Simulation summary

subsurface boron occupying an interstitial position in Ru(10-10), energetically most favourable site up to 2.15 Å into the slab, at 1.4 B atoms per square nanometre by rev-vdW-DF2 (remark: a host atom moved far off its site) → B vibrational frequency (lowest of three modes, frozen lattice) 373 cm^-1, middle of the three vibrational frequencies of B (host atoms fixed) 386 cm^-1, B vibrational frequency (highest of three modes, frozen lattice) 650 cm^-1
amorphous InGaZnO4 with a low mass density of 5.24 g cm⁻³, H atom (of a hydroxyl; nearest O at 0.972 and 2.15 Å; its O has Zn at 1.90 Å (which has 4 O), In at 2.14 Å (5 O)) at interstitial H (charge +1; as a hydroxyl; nearest metals Zn at 2.5 Å, In at 2.7 Å, Zn at 3.0 Å, Zn at 3.1 Å and Ga at 3.4 Å) by DFT-r2SCAN (remark: such values missed their lab check, which had only other elements; a learned potential made the glass; includes a lasting rearrangement of the glass) → quadrupolar coupling C_Q(²H) 0.277 MHz, EFG asymmetry parameter η 0.09
clean Ta(110) surface, C atom (in C2H5; bonded to 3 H and C, and to Ta of the surface) of reacted ZnEt2 (split into C2H5Zn (on Ta) and C2H5 (on Ta)), coverage 0.81 × 10¹⁴ cm⁻² by r2SCAN ΔSCF on r2SCAN+rVV10 geometries (remark: not checked against measurements; other products may be lower) → ΔBE (C 1s, adsorbate-free surface WF added) vs. C bonded to 3 H and C in DEZn gas -0.51 eV, initial-state part of the C 1s shift (relative to C bonded to 3 H and C in gaseous ZnEt2, after adding the adsorbate-free surface's work function) 2.36 eV, final-state (screening) part of the C 1s shift (relative to C bonded to 3 H and C in gaseous ZnEt2, after adding the adsorbate-free surface's work function) -2.87 eV
substrate-free film with 6 layers of cations cut parallel to (100) from a theta-phase Al2O3 crystal (C2/m), 1 × (O → 2 Cl) on every face per 33 Å² cell, 2×1 surface cell, indices w.r.t. the 11.8 × 2.9 × 5.6 Å cell by r2SCAN+rVV10 (remark: not checked against measurements) → γ_surf (mean of both faces, relative to the crystal and free HCl and H2O at 0 K) 1.19 J m-2, energy relative to bulk α-corundum (R-3c) and free HCl and H2O at 0 K 279.0 meV per cation, energy of the bulk phase the film was cut from, relative to α (corundum, R-3c) 76.9 meV per cation, ΔE_rxn per O exchanged for 2 Cl (clean-slab reference, HCl consumed, H2O formed, negative if favored) 0.395 eV, absolute difference in E_vac between the top and bottom surfaces 0.01 eV, Δ(E_vac − E_VBM) relative to the bare film (bulk VBM, mean of the two faces) 2.55 eV
fluorinated hexagonal (wurtzite) ZnO(10-10) with a surface F density of 11.9 nm⁻², surface O atom (bonded to 4 Zn; 1.6 Å below the adsorbate-free surface's top heavy atom) beside reacted HCl (split into Cl (on Zn) and H (on O)), coverage 0.75 × 10¹⁴ cm⁻² by PBEsol ΔSCF on r2SCAN+rVV10 geometries (remark: its lab check passed, but had no case like this; the surface is metastable, as it has a lower form; other products may be lower) → O 1s BE (vs. E_vac of the adsorbate-free surface, one-point calibration to experiment) 537.40 eV, ΔEB(O 1s) relative to the substrate line 0.20 eV
α-cristobalite SiO2(101) with 4.9 single silanols per nm², band of the torsion of OH bonded to B (mixed with the torsion of OH bonded to Si; the higher in wavenumber of 2 such; one mode per cell) at the reacting site before the step B-O-H* + Hf(NMe2)4 → B-O-Hf(NMe2)3* + HNMe2 (earlier: BCl3 binds at O-H and loses Cl as HCl, then H2O replaces the grafted group's Cl with OH, releasing HCl (twice)), 1.6 nm² cell by DFT-PBEsol (remark: such values missed their lab check in r2SCAN+rVV10) → harmonic frequency ω 573 cm^-1
amorphous Ga2O3, O atom (neighbours Ga at 1.87 Å (which has 4 O), Ga at 1.91 Å (3 O), Ga at 1.95 Å (5 O); 3.55 Å from the defect) at an O vacancy (charge 0; the missing O was bonded to 4 Ga; nearest metals Ga at 2.0 Å, Ga at 2.1 Å, Ga at 2.3 Å, Ga at 2.3 Å and Ga at 3.1 Å), 1 eV broadening, energy scale calibrated to ZnO's measured peak by LAK with a full core hole on r2SCAN geometries (remark: not checked against measurements; a learned potential made the glass) → O K-edge σ_abs at peak 1 of 2 1.27 Mb, O K-edge XAS peak cross-section (peak 2 of 2) 0.78 Mb
clean m-HfO2(001), C atom (in C2H5; bonded to 2 H and C, and to Hf of the surface) of reacted AlEt3 (split into C4H10Al (on Hf and O) and C2H5 (on Hf)), coverage 0.95 × 10¹⁴ cm⁻² by r2SCAN ΔSCF on r2SCAN+rVV10 geometries (remark: not checked against measurements; the surface is metastable, as it has a lower form; other products may be lower) → C 1s binding energy minus that of C with bonds to 2 H, C and Al in triethylaluminium vapour -0.89 eV, initial-state contribution to the C 1s core-level shift relative to C bonded to 2 H, C and Al in gaseous AlEt3 0.55 eV, final-state (screening) contribution to the C 1s core-level shift relative to C bonded to 2 H, C and Al in gaseous AlEt3 -1.44 eV